{"formula": "a-Si₃N₄ with 4.3 NH₂/nm² and 4.3 NH/nm²", "case": "reaction Mo(CO)6 → MoC6O6(NH2)* (in which the surface's Si-N bond parts, with what it took from the surface in brackets) at a full inhibitor layer of trichloro(propyl)silane (bound by Si(nPr)Cl3 + H* → SiC3H7Cl2* + HCl; 2.6 per nm²), 1.16 nm² cell, gas at 10 Pa", "xc": "transition-state theory on rev-vdW-DF2//r²SCAN+rVV10", "remark": "not checked against measurements; a higher saddle may lie on the way; an unconfirmed saddle; its edge-sharing tetrahedra may be unusually reactive; one patch of a glass that a learned potential made; the product can fall back, so it assumes a further step that takes 1 s; the slab has a lower form; with estimated vibrations", "log₁₀ of the net reaction rate per surface site (s⁻¹) at 150 °C, side reactions ignored": -33.8, "log₁₀ of the net reaction rate per surface site (s⁻¹) at 250 °C, side reactions ignored": -28.4, "log₁₀ of the net reaction rate per surface site (s⁻¹) at 350 °C, side reactions ignored": -26.0}
{"formula": "clean Ru(0001)", "case": "reaction HfI4 → HfI3* + I* at a full inhibitor layer of butylphosphonic acid (bound by BuPO3H2 → PC4H10O3* + ½ H2; 5.7 per nm²), 1.57 nm² cell, gas at 10 Pa", "xc": "transition-state theory on r²SCAN+rVV10", "remark": "not checked against measurements; from a constrained structure, not a true saddle; the final products' energy is unknown; the inhibitors move aside, over an unknown barrier; the reference layer relaxed to a lower form; with estimated vibrations", "log₁₀ of the net reaction rate per surface site (s⁻¹) at 150 °C, side reactions ignored": -72.3, "log₁₀ of the net reaction rate per surface site (s⁻¹) at 250 °C, side reactions ignored": -58.8, "log₁₀ of the net reaction rate per surface site (s⁻¹) at 350 °C, side reactions ignored": -49.6}
{"formula": "amorphous SiO₂ surface with an OH density of 4.1 nm⁻²", "case": "reaction [C8H11O2Si]* + Ru(tmm)(CO)3 → [C8H11O2Si]Ru(tmm)(CO)2* + CO (Ru(tmm)(CO)3 = tricarbonyl(trimethylenemethane)ruthenium) at a full inhibitor layer of trimethoxy(phenyl)silane (bound by SiPh(OMe)3 + H* → SiC8H11O2* + CH4O; 2.1 per nm²), less one molecule per cell,, 1.45 nm² cell, gas at 10 Pa", "xc": "transition-state theory on ωB97M-V//r²SCAN+rVV10", "remark": "not checked against measurements; an unconfirmed saddle; one patch of a glass that a learned potential made; the reference layer relaxed to a lower form; the separated products may be too high; the slab has a lower form; with estimated vibrations", "log₁₀ of the net reaction rate per surface site (s⁻¹) at 150 °C, side reactions ignored": -19.7, "log₁₀ of the net reaction rate per surface site (s⁻¹) at 250 °C, side reactions ignored": -16.3, "log₁₀ of the net reaction rate per surface site (s⁻¹) at 350 °C, side reactions ignored": -13.9}
{"formula": "amorphous Al₂O₃ surface with an OH density of 7.2 nm⁻²", "case": "reaction O-H* + Mo(NMe2)4 → O-Mo(NMe2)3* + HNMe2 (Mo(NMe2)4 = tetrakis(dimethylamido)molybdenum), 1.11 nm² cell, gas at 10 Pa", "xc": "transition-state theory on optB88-vdW//r²SCAN+rVV10", "remark": "r2SCAN+rVV10 missed its lab check on sticking probabilities; a lower path may exist; a lower, reacted state exists; a structure isn't fully relaxed; one patch of a glass that a learned potential made; the slab has a lower form", "log₁₀ of the net reaction rate per surface site (s⁻¹) at 150 °C, side reactions ignored": 4.2, "log₁₀ of the net reaction rate per surface site (s⁻¹) at 250 °C, side reactions ignored": 4.1, "log₁₀ of the net reaction rate per surface site (s⁻¹) at 350 °C, side reactions ignored": 4.0, "log₁₀ of the net reaction rate per surface site (s⁻¹) at 450 °C, side reactions ignored": 3.4}